Simulation summary

When HfTiS6 (space group Pm) is calculated with r²SCAN+rVV10, the formation energy per atom is -1.27 eV atom⁻¹.